{"compound": "Rh4NiAg5", "space_group": "P3m1, no. 156", "method": "r²SCAN+rVV10", "remark": "doubtful", "magnetic moment per atom [Bohr magnetons per atom]": 0.17}
{"compound": "La2Mn2O5", "space_group": "Pbam, no. 55", "system": "[001], [010] shear strain component = +1.5%", "method": "HSE", "calculated Eg [eV]": 0.00}
{"compound": "LuZnGe", "space_group": "P63/mmc, no. 194", "system": "in the unit cell of LaZnGe", "method": "PBEsol+SOC", "density of states within about 0.2 eV of the Fermi energy [states/eV per atom]": 0.441}
{"compound": "LaCo2SiN", "space_group": "Cmcm, no. 63", "system": "in the unit cell of LaMn2SiN", "method": "HSE", "magnetic moment per atom [Bohr magnetons per atom]": 0.86}
{"compound": "HgFeC4N4S4", "space_group": "I-4, no. 82", "method": "r²SCAN", "formation energy per atom [eV/atom]": 0.09}
{"compound": "NbMoCr3C2", "space_group": "Cm, no. 8", "system": "uniaxial [001] strain of +2%, laterally clamped", "method": "GGA-PBEsol", "strain energy Es [meV/atom]": 4.589, "axial stress under uniaxial loading (tensile positive) [GPa]": 6.868}
{"compound": "PbMnWO6", "space_group": "P312, no. 149", "system": "moments alternating up-down-up-down", "method": "r²SCAN", "magnetic moment per atom [Bohr magnetons per atom]": 0.00}
{"compound": "MgPd3Cu2", "space_group": "P-3m1, no. 164", "system": "(10-10)-plane biaxial strain: +4.5%", "method": "rSCAN", "strain energy Es [meV/atom]": 33.81, "mean in-plane stress (negative in compression) [GPa]": 8.154}